r2SCAN ΔSCF run on glassy InGaZnO4, Ga atom (with a share of the trapped electrons; neighbours O at 1.93, 1.94, 2.07 and 2.31 Å; nearest metal Ga at 2.49 Å; 4.91 Å from the defect) at an O vacancy holding one H (charge -1; as H on metal; the missing O was bonded to 2 Ga and 1 Zn; nearest metals Ga at 1.9 Å, Zn at 2.1 Å, Ga at 2.7 Å, Ga at 3.1 Å and Zn at 3.4 Å) (remark: not checked against measurements; a learned potential made the glass; it may ionize in a larger cell; metals trap two of the electrons, and in HSE06 such forms are almost never as stable as charge +1; without the cell's charged background, about 0.2 eV higher per unit of positive charge) finished: EB(Ga 2p) − ⟨EB(Ga 2p, defect-free film)⟩ = -0.81 eV
PBE0-D3(BJ)/SMD//B3LYP-D4 with no outer waters and a literature proton hydration energy run on the aqueous equilibrium [MoO(OH)(H2O)4]²⁺ ⇌ [MoO(OH)2(H2O)3]⁺ + H⁺ (remark: the same calculation in ωB97M-V/SMD missed its lab check; the method's mean absolute error on like measurements is 4.1 log units) finished: acid ionization constant (pK_a) at 25 °C = -6.6
r2SCAN+rVV10 run on organosilicate glass (SiCOH) with one methyl group to each Si (modelled as Si22C22O33H66), reaction Si-CH3 + H2 → Si-H + CH4 of one molecule with one Si-CH3 bond, at one 1.84 Å bond picked as typical, with the attacked Si bonded to 3 O and 1 C, and the leaving C to 3 H and 1 Si at angles of 111°, 111° and 111° to the bond (remark: the glass is a bond-switching model; other bonds change too) finished: zero-point correction to ETS, with the free gas and the empty glass as reference = 0.13 eV
r2SCAN+rVV10 run on bare W(110) surface, reaction SiMe(NMe2)3 → SiMe(NMe2)2* + NMe2* (SiMe(NMe2)3 = tris(dimethylamino)(methyl)silane), 1.13 nm² cell (remark: not checked against measurements) finished: energy change from isolated reactants to adsorbed products, surface annealed = -3.87 eV
r2SCAN+rVV10//rev-vdW-DF2 run on SiFI3 adsorbed on Co/Si-terminated CoSi(100) (remark: the same calculation in rev-vdW-DF2 missed its lab check on binding energies; the slab's lower magnetic state isn't used) finished: harmonic ΔG_ads at 200 °C, 10 Pa = -1.65 eV, harmonic ΔG_ads at 300 °C, 10 Pa = -1.38 eV, harmonic ΔG_ads at 400 °C, 10 Pa = -1.11 eV
r²SCAN run on interstitial H in amorphous Ga-Zn oxide (Ga:Zn = 1:1), 162-atom sample no. 3, Fermi level at the conduction band minimum, against ½H2 (remark: a learned potential made the glass; not checked against measurements) finished: E_form (q = +1, most stable site) = -0.75 eV, defect formation energy at the lowest-energy site (q = -1, only the hydride counted for q = -1) = -0.15 eV
PBEsol run on wurtzite GaN, (0001) film at -3% biaxial strain (remark: not checked against measurements) finished: κ⊥ (static, perpendicular to c, fixed strain) = 9.37, ε∥(0) for E ∥ c at fixed strain = 10.79
HSE06-D3(BJ)//r2SCAN+rVV10 run on α-cristobalite SiO2(101) at a single-silanol coverage of 4.9 groups/nm², etch step (*O)3Si(OCH3) + HCl(g) → (*O)3SiCl + CH3OH(g) (HCl replacing OCH3), 1.63 nm² cell (remark: r2SCAN+rVV10 missed its lab check on barriers) finished: intrinsic activation barrier (referenced to the adsorbed reactants) = 1.27 eV, transition-state energy relative to the separated reactants = 0.79 eV, reverse activation energy relative to the adsorbed products = 0.90 eV
r2SCAN+rVV10 run on bare Ru(0001) surface, reaction Ru(tmm)(CO)3 → C7H5O3Ru* + H* (by C-H scission; Ru(tmm)(CO)3 = tricarbonyl(trimethylenemethane)ruthenium) at a full inhibitor layer of butylphosphonic acid (bound by BuPO3H2 → PC4H10O3* + ½ H2; 5.7 per nm²), less one molecule per cell,, 1.57 nm² cell (remark: not checked against measurements; the reference layer relaxed to a lower form; the top may be a constrained point on the way into the layer) finished: transition-state energy relative to the separated reactants = 1.56 eV, transition-state energy difference between the inhibited and uninhibited surfaces (inhibited − uninhibited, each at its best site) = 5.19 eV
transition-state theory on rev-vdW-DF2//r2SCAN+rVV10 run on amorphous HfO2 with 6.7×10¹⁴ OH/cm², reaction WF6 → WF5* + F*, 1.19 nm² cell, gas at 10 Pa (remark: this method missed its lab check on sticking probabilities; a higher saddle may lie on the way; includes a rearrangement of the surface; one patch of a glass that a learned potential made; other bonds change too) finished: log10[k(250 °C)/s⁻¹] for the adsorbed precursor state reacting = 6.7
r²SCAN run on amorphous In-Zn mixed oxide with a molar In-to-Zn ratio of 1:3, Zn atom (bonded to 3 O; to 4 O without the defect; 1.50 Å from the defect) at an O vacancy (charge 0; the missing O was bonded to 2 In and 2 Zn; nearest metals Zn at 1.5 Å, In at 1.9 Å, In at 2.4 Å, Zn at 2.6 Å and Zn at 3.0 Å) (remark: such values missed their lab check; a learned potential made the glass; it may ionize in a larger cell; includes a lasting rearrangement of the glass) finished: ⁶⁷Zn quadrupolar coupling constant C_Q = -11.2 MHz, asymmetry ηQ of the quadrupole coupling tensor = 0.45
PBEsol + Landauer transport run on CsCl-type NiAl Σ3 (111)[1-10] symmetric tilt boundary with Mn replacing Ni, 7.04 solute atoms per nm² (remark: the same calculation in r2SCAN missed its lab check on pure metals' clean boundaries; what a magnetic solute adds depends strongly on the functional; may not be converged) finished: spin-resolved specific resistance (spin up) = 1.59 fΩ m², RA_↓ = 3.75 fΩ m²
TASK run on V_O defect in the interface region of Al2O3 on Al0.25Ga0.75N(0001), 0.8 Å into the amorphous Al2O3 from interface 1, the Ga face, (0001), of Al0.25Ga0.75N against Al2O3, at a site bonded to 2 Al + 1 Ga (remark: one site in one model; shallow levels aren't counted; a nearby site is lower; a lower state of another sort isn't counted; a lower structure may be missing) finished: thermodynamically stable charge state for EF at the Al0.25Ga0.75N valence band maximum = 2 e, stable charge state at the CBM of Al0.25Ga0.75N = 0.00 e
r²SCAN run on amorphous In-Ga-Zn oxide (In:Ga:Zn = 4:2:3), O atom (bonded to 1 In, 1 Ga and 1 Zn; 3.47 Å from the defect) at interstitial H (charge +1; as a hydroxyl; nearest metals Zn at 2.5 Å, In at 2.6 Å, In at 2.9 Å, In at 3.1 Å and Ga at 3.2 Å) (remark: such values missed their lab check; a learned potential made the glass) finished: oxygen-17 quadrupolar coupling C_Q = 4.63 MHz, asymmetry ηQ of the quadrupole coupling tensor = 0.47
scalar-relativistic ωB97M-V run on an isolated pair of neutral Ti and Zn atoms, lowest electronic state found, relative to the separate atoms (remark: not checked against measurements) finished: interatomic potential at 1.1 Å = 56.27 eV, interatomic potential at 1.2 Å = 37.09 eV, interatomic potential at 1.3 Å = 25.02 eV, interatomic potential at 1.4 Å = 17.24 eV, interatomic potential at 1.5 Å = 11.97 eV, interatomic potential at 1.6 Å = 8.392 eV
HSE06 ΔSCF on r2SCAN+rVV10 geometries run on gaseous (1,5-cyclooctadiene)(ethylcyclopentadienyl)iridium (Ir(EtCp)(cod)), Ir atom (bonded to 9 C), isolated molecule (remark: its lab check passed, but lacked some of these elements; its calibration, in a metal, may not carry over; less sure for a transition metal in a compound) finished: Ir 4f7/2 core ionization energy (vacuum-level reference, calibrated using one measured peak) = 66.20 eV
RPBE run on hcp Ru(0001) / C11b WSi2(110) junction, listed from the bottom up, matched at 3:1 surface cells, strained by up to 2%, close-packed rows parallel (remark: the same calculation in r2SCAN missed its lab check; an idealized interface) finished: work of adhesion between bottom Ru and top WSi2 = 4.27 J m-2
HSE06 run on hexagonal CdSe, nitrogen in an interstitial position, with the pure elements as reservoirs (remark: a lower state may be missing; not checked against measurements) finished: defect formation energy at mid-gap = 3.91 eV, most stable charge state with the Fermi level at midgap = 1 e, formation energy at the VBM for charge state +1 = 3.12 eV, formation energy at the VBM for charge state 0 = 4.02 eV, formation energy at the VBM for charge state -1 = 5.58 eV
optB88-vdW//rev-vdW-DF2 run on cyclo[CH(SiI3)CHCHCHCH]* → Cp* + SiI3* (* = adsorbed) on Si-terminated tetragonal MoSi2(112) (remark: the same calculation in rev-vdW-DF2 missed its lab check) finished: Ea from the adsorbed reactant = 1.16 eV, transition-state energy referenced to the vapor-phase reactant = -1.07 eV
PBE0-D3(BJ)/SMD//B3LYP-D4 run on aqueous Ga-P scission with OH⁻ as the etching species (Ga(OH)2(H2O)-PH2 cluster for GaP), 6 further explicit waters, etchant at 1 mol/L, hydrolysis (remark: this method missed its lab check; the metal has fewer neighbors than in many solids, so may react far more easily than its film; the metal may hold too few waters; ωB97M-V's barriers on metals are below measured ones) finished: ΔG‡ at 25 °C (maximum rise in G from the reactants or any prior minimum) = 84.6 kJ mol⁻¹, decadic logarithm of the Eyring–Polanyi rate per bond in s⁻¹ at 25 °C with etchant at 1 mol dm⁻³ = -2.0
r2SCAN+rVV10 run on Bi adatom on free-standing monovacancy graphene (one C atom missing), where it lands finished: net Bader charge of Bi = 1.06 e, μ_Bi (Hirshfeld) = 0.02 Bohr magnetons, total magnetisation = 1 Bohr magnetons, shortest Bi–C distance d_min = 2.18 Å
RPBE run on lone chlorine adatom on bare cubic-phase TaN(100) with a distorted structure (remark: not checked against measurements; the program warned about an electronic state; a soft, vacancy-free slab, unlike the real crystal) finished: atomic adsorption energy with respect to the isolated atom (negative means binding) = -3.929 eV
RPBE//rev-vdW-DF2 run on reaction Al(acac)(CH3)2* → Al(acac)(CH3)* + CH3* on Al/Rh-terminated RhAl(110), acac: acetylacetonate (remark: the saddle has no imaginary mode on a rigid slab; an earlier saddle may be higher; the reactant is unbound in this method, so this means little) finished: Ea from the adsorbed reactant = 0.25 eV
r2SCAN+rVV10 run on TiO2 (anatase), (001) film strained 50% of the way to the lattice of SrRuO3, space group I41/amd, the ideal anatase cell's axes a ≤ b (remark: not checked against measurements) finished: cell parameter a = 3.842 Å, b-axis lattice constant = 3.842 Å, c-axis lattice constant = 9.300 Å, V per formula unit = 34.32 Å³